DFT results

Tm13In2 (space group P-1), (1-21) surface | DFT-r2SCAN | work function Φ: 3.58 eV
Ca2Cu2Ga (space group Immm) | DFT-r2SCAN | net magnetic moment μ: 0.00 μ_B/atom
Ni2V2O7 (space group P21/c), (001) surface | DFT-r2SCAN | surface formation energy: 0.88 J/m²
A15 V3Sn (space group Pm-3n), no spin | DFT-r2SCAN | mass per unit volume: 7.50 g/cm3 | cohesive energy (E_coh): 4.42 eV atom⁻¹ | N(EF): 1.425 per eV per atom
K7Ca8Bi8MgCl48 (space group P1) | HSEsol | mass per unit volume: 2.96 g/cm3 | formation energy ΔEcp relative to the most competing phases: 33 meV per atom
BiScO4 (space group Cmmm) | r2SCAN+rVV10, without spin-orbit coupling, averaged at 300 K, over all directions | average hole effective mass: 1.76 m₀
LiHg2AlSe4 (space group I-4) | DFT-r2SCAN | high-frequency dielectric constant ε∞ (r2SCAN): 6.89
La3Au4In7 (space group C2/m) | DFT-r2SCAN | mass per unit volume: 9.78 g/cm3 | formation energy ΔEcp relative to the most competing phases: -4 meV per atom | cohesive energy (E_coh): 3.71 eV atom⁻¹ | N(EF): 0.37 per eV per atom
SrIrAl4Si2 (space group P4/mmm) | DFT-r2SCAN | formation enthalpy: -0.61 eV atom⁻¹
NaInW2O8 (space group P2/c) | DD-r2SCANH with spin-orbit coupling | DD-r²SCANH direct–fundamental gap difference Eg,dir − Eg: 0.03 eV
Bi2Ga4O9 (space group Pbam) | DFT-r2SCAN | formation enthalpy: -1.82 eV atom⁻¹
cubic yttrium oxide (111) | r2SCAN+U (remark: with the H2O split) | energy of adsorption of H2O at a metal or metalloid ion site: -2.31 eV